First-principles data

At the r2SCAN+rVV10 level, Y2InSe (#166) shows a reflectivity at 450 nm of 35 %, a reflectivity at 550 nm of 51 %, a reflectivity at 633 nm of 56 % and a reflectivity at 650 nm of 55 %.
According to r2SCAN meta-GGA, HfPtGa (#189) has a reflectivity at 450 nm of 53 %, a reflectivity at 550 nm of 52 %, a reflectivity at 633 nm of 48 % and a reflectivity at 650 nm of 48 %.
At the r2SCAN meta-GGA level, ordered YGe0.75Si0.25 (#25) shows a reflectivity at 450 nm of 45 %, a reflectivity at 550 nm of 40 %, a reflectivity at 633 nm of 40 % and a reflectivity at 650 nm of 40 %.
According to r2SCAN meta-GGA, YMg7 (#139) has a reflectivity at 450 nm of 75 %, a reflectivity at 550 nm of 75 %, a reflectivity at 633 nm of 75 % and a reflectivity at 650 nm of 75 %.
At the r2SCAN meta-GGA level, Ni4Al3Si (#146) shows a reflectivity at 450 nm of 52 %, a reflectivity at 550 nm of 51 %, a reflectivity at 633 nm of 44 % and a reflectivity at 650 nm of 44 %.
At the r2SCAN meta-GGA level, Mg2Rh5GeB2 (#127) shows a reflectivity at 450 nm of 43 %, a reflectivity at 550 nm of 49 %, a reflectivity at 633 nm of 47 % and a reflectivity at 650 nm of 47 %.
At the r2SCAN meta-GGA level, ScMnNi (#74) shows a reflectivity at 450 nm of 50 %, a reflectivity at 550 nm of 54 %, a reflectivity at 633 nm of 59 % and a reflectivity at 650 nm of 60 %.
At the r2SCAN meta-GGA level, Ca2PdPt3Zn4 (#115) shows a reflectivity at 450 nm of 56 %, a reflectivity at 550 nm of 65 %, a reflectivity at 633 nm of 66 % and a reflectivity at 650 nm of 66 %.